DFT results

We ran r²SCAN on a V(O)^0 center (next to 1 Hf, 1 Si and 1 Ti) in HfTiSi2O8 [Immm] (supercell of 48 atoms) and found that its average outward displacement of the defect's nearest neighbors is 0.144 Å and its max. displacement of host atoms is 0.232 Å.
We ran HSE on a neutral Sn vacancy in SnGa2O4 [Ama2] (42-atom cell) and found that its average outward displacement of the defect's nearest neighbors is 0.481 Å and its max. displacement of host atoms is 1.362 Å.